Calculated properties

r2SCAN+SOC run on Co2NiCdN (P4/mmm) finished: total magnetic moment per atom = 0.62 μB per atom
DFT-r2SCAN run on Cs2LiMoF6 (Fm-3m) finished: total magnetic moment per atom = 0.30 μB per atom
DFT-r2SCAN run on MnAl2 (P6/mmm) (remark: not the ground state) finished: total magnetic moment per atom = 1.04 μB per atom
r2SCAN+rVV10 run on Cu2Sb-type MnAlGe (P4/nmm), -2% uniaxial strain along [001] finished: total magnetic moment per atom = 0.77 μB per atom; vs lab value: unstrained MnAlGe (Cu2Sb type, P4/nmm): saturation moment per atom = 0.567 μB
PBEsol+SOC run on WMnO4 (Cmmm) finished: total magnetic moment per atom = 0.00 μB per atom
HISS run on Ta6Cr2MoCo3 (Immm) finished: total magnetic moment per atom = 0.29 μB per atom
DFT-PBEsol run on Co6N (P-31m) finished: total magnetic moment per atom = 1.15 μB per atom
r2SCAN+rVV10 run on BaMnSn (P4/nmm) finished: total magnetic moment per atom = 0.00 μB per atom